Simulation summary

MgLaNi₂In₂ (No. 164) by DFT-PBEsol -> formation energy -0.30 eV per atom
BaAu₂Si (No. 194) by DFT-r2SCAN -> formation energy -0.48 eV per atom
ScAuAg (No. 107) by RPA@r2SCAN -> formation energy -0.59 eV per atom
Sc₂CuAgTe₄ (No. 46) by PET-MAD-S 1.6 (machine-learned potential) -> formation energy -0.93 eV per atom
CoNiAl₂ (No. 139) by DFT (LDA) (remark: doubtful: it includes the strain energy of another functional's geometry) -> formation energy -0.67 eV per atom
Ca₂MgAg₄Ga₃ (No. 115) by PBEsol+D3(BJ) (remark: doubtful: it includes the strain energy of another functional's geometry) -> formation energy -0.28 eV per atom
Mg₃Hg₄Se₇ (No. 160), R3m-type order, 14% pairs of dissimilar atoms by DFT-PBEsol -> formation energy -0.63 eV per atom
SbAuF₆ (No. 148) by DFT-r2SCAN (remark: doubtful: it includes the strain energy of another functional's geometry) -> formation energy -1.98 eV per atom
ordered BePbS₀.₅Se₁.₅ (No. 156) by DFT-PBEsol -> formation energy -0.48 eV per atom
Au₅Bi (No. 10) by WC -> formation energy 0.08 eV per atom
TiZr7 (Immm) by DFT-PBEsol -> formation energy 0.05 eV per atom
Hg2GeSiAs4 (Aem2) by DFT-PBEsol -> formation energy 0.06 eV per atom